Computed values

## V-Ru-Ir compound VRu₂Ir in Cmcm, orthorhombic, (110) surface
r2SCAN meta-GGA results
surface energy: 2.64 J/m²

## Co2NiGe3 in C2/m, (100) surface
r2SCAN meta-GGA results
adsorption energy of H by r2SCAN: -0.78 eV
adsorption energy of Cl by r2SCAN: -1.25 eV
adsorption energy of H less that of Cl by r2SCAN: 0.47 eV